First-principles data

Al2O3 (space group C2/m), S migration by the vacancy mechanism, θ-phase, on O's site, paired with a vacancy of O, charge +2 / DFT-r2SCAN / migration barrier along [0 1 0]: 2.27 eV / highest TS energy among impurity hops: 1.35 eV / upper-bound migration energy Em parallel to the (1 0 0) plane: 3.03 eV / upper bound on the 3D migration barrier: 4.14 eV
Mo0.25Ge0.75O2 (space group P42/mnm, tetragonal), random substitutional alloy / r2SCAN+U / mixing enthalpy: 33.0 meV atom⁻¹ / symmetric Margules parameter W: 0.528 eV per shared site / net spin magnetic moment per atom: 0.17 μB per atom / mass density: 6.19 g/cm3 / departure of the cell volume from Vegard's law (positive if larger): 0.4 %
cubic caesium potassium antimonide, Sb vacancy defect / r2SCAN+rVV10 with HSE06 band edges / unpaired-electron count n_unp at a net charge of +2: 1 / unpaired-electron count n_unp at a net charge of +1: 0.00
barium diazide(001) surface (space group P21/m, monoclinic), terminated by N over N, N and Ba / DFT-r2SCAN / half the trace of the surface stress tensor (tensile positive): 0.7 N/m